r2SCAN on HSE06 geometries run on wurtzite GaN [P63mc], Fe on Ga's site next to Mg on Ga's site, charge 0, spin 2, about Cs symmetry, nucleus: Ga with 4 N at 1.93 to 1.96 Å, 3.2 Å from the atom with the most spin, mean of 2 alike finished: quadrupole coupling eQVzz/h of ⁶⁹Ga = 9.30 MHz, net spin on the atom (in its Voronoi cell) = 0.018 electrons
DD-PBE0 on HSE06 geometries run on 4H-silicon carbide, F-Ga pair (F_{i}–Ga_{Si}), 4H polytype, charge -1, spin 1/2, on the hexagonal site of Si, about C1 symmetry, nucleus: Ga with 3 C at 1.93 to 2.00 Å and 1 F at 1.95 Å, part of the defect, 2.51 Å from the atom with the most spin (remark: this charge is never the stable one) finished: quadrupole coupling eQVzz/h of ⁶⁹Ga = 85.4 MHz, net spin on the atom (in its Voronoi cell) = 0.045 electrons
r2SCAN on HSE06 geometries run on beta-gallium oxide [C2/m, #12], S-S pair (SO–SO), charge +1, spin 1/2, on the O site with 3 Ga at a mean 1.91 Å and the O site with 3 Ga at a mean 1.91 Å, about Ci symmetry, nucleus: Ga with 5 O at 1.91 to 2.12 Å and 1 S at 2.31 Å, 2.31 Å from the atom with the most spin, mean of 2 alike (remark: this charge is never the stable one) finished: quadrupole coupling eQVzz/h of ⁶⁹Ga = -12.7 MHz, net spin on the atom (in its Voronoi cell) = -0.003 electrons
r2SCAN on HSE06 geometries run on InGaZnO4 [P2/m], Mn on Ga's site, Ga and Zn ordered in rows, charge -1, spin 5/2, about Cs symmetry, nucleus: Ga with 5 O at 1.84 to 2.22 Å, 3.33 Å from the atom with the most spin, mean of 2 alike (remark: the sign means little, as η is near 1) finished: quadrupole coupling eQVzz/h of ⁶⁹Ga = 16.5 MHz